At the mBEEF level, a 2D slab of CaPb2Br6 shows a CBM depth below vacuum of 3.9 eV.